HfZr2TiO8 [I-4, No. 82], neutral point defect V_{O} (4-fold site), 24-atom cell, from the pure elements | SevenNet-l3i5 (machine-learned potential) | formation enthalpy 5.59 eV
InGaAlSb3 [Cm, No. 8], neutral point defect V_{Sb} (next to 1 Al, 1 Ga and 2 In), 36-atom cell, from the pure elements | DFT (PBEsol) | formation enthalpy 2.50 eV
Zr2Ga [I4/mcm], neutral Zr-on-Ga antisite, 24-atom cell, Zr-rich | r2SCAN meta-GGA | formation enthalpy 0.66 eV
AlCu2GaO4 [P-3m1, No. 164], neutral point defect V_{Ga}, 32-atom cell, from the pure elements | DFT (PBEsol) | formation enthalpy 6.77 eV
GaAl5P6 [P1], neutral P vacancy (site 3 of 6), 48-atom cell, from the pure elements | r2SCAN meta-GGA (remark: doubtful) | formation enthalpy 4.74 eV
Li2AuP [P-3m1, No. 164], neutral point defect V_{Au}, under +1.2% of biaxial strain in the (0001) plane (on the ordered crystal's own axes), 72-atom cell, from the pure elements | PBE+D3(BJ) (remark: doubtful: it includes the strain energy of another functional's geometry) | formation enthalpy 0.93 eV
Ga2Al3PSb4 [Cm, No. 8], neutral point defect V_{Al} (next to 4 Sb), 30-atom cell, from the pure elements | DFT (PBEsol) (remark: doubtful) | formation enthalpy 1.94 eV
HfTi2N3 [I4/mmm, No. 139], neutral point defect V_{Hf}, 30-atom cell, from the pure elements | PET-OMat-S (machine-learned potential) | formation enthalpy 3.14 eV